Calculated properties

## Y2OS (P4/nmm)
r²SCAN results
interband contribution to ε2 at 0.5 eV: 21
interband contribution to ε2 at 0.75 eV: 46
interband contribution to ε2 at 1 eV: 21
interband contribution to ε2 at 1.25 eV: 20
interband contribution to ε2 at 1.5 eV: 21
interband contribution to ε2 at 2 eV: 5.9

## AgZn2Al (#47)
r²SCAN results
interband contribution to ε2 at 0.5 eV: 88
interband contribution to ε2 at 0.75 eV: 63
interband contribution to ε2 at 1 eV: 67
interband contribution to ε2 at 1.25 eV: 50
interband contribution to ε2 at 1.5 eV: 40
interband contribution to ε2 at 2 eV: 24